[DFT-r2SCAN] non-crystalline InGaZnO₄, In atom (neighbours O at 2.06, 2.07, 2.11 and 2.64 Å; nearest metal Ga at 3.28 Å; 1.91 Å from the defect) with the most spin in its sphere at an O vacancy (charge +1; the missing O was bonded to 2 In and 1 Ga; nearest metals In at 1.9 Å, In at 2.0 Å, Ga at 2.6 Å, Ga at 2.7 Å and In at 3.5 Å) (remark: not checked against measurements; a learned potential made the glass; this method's Ga and In couplings were 30 to 70% too small in two measured radicals; the isotropic part lacks core polarization): ¹¹⁵In isotropic hyperfine coupling constant = 2782 MHz, principal ¹¹⁵In hyperfine coupling constant of least magnitude = 2711 MHz, intermediate-magnitude principal value of the ¹¹⁵In hyperfine tensor = 2711 MHz, largest-magnitude eigenvalue of the In-115 hyperfine matrix = 2923 MHz
[HSE06 on r2SCAN geometries] amorphous In-Ga-Zn oxide (In:Ga:Zn = 2:1:1), In atom (neighbours O at 2.02, 2.07, 2.10 and 2.56 Å; nearest metal Zn at 2.97 Å; 1.99 Å from the defect) with the most spin in its sphere at an O vacancy (charge +1; the missing O was bonded to 3 In and 1 Zn; nearest metals Zn at 1.9 Å, In at 2.0 Å, In at 2.4 Å, In at 2.7 Å and Zn at 3.5 Å) (remark: not checked against measurements; a learned potential made the glass; this method's Ga and In couplings were 30 to 70% too small in two measured radicals; the isotropic part lacks core polarization; this form is never the stable one in HSE06): ¹¹⁵In isotropic hyperfine coupling constant = 2265 MHz, principal ¹¹⁵In hyperfine coupling constant of least magnitude = 2178 MHz, intermediate-magnitude principal value of the ¹¹⁵In hyperfine tensor = 2179 MHz, largest-magnitude eigenvalue of the In-115 hyperfine matrix = 2438 MHz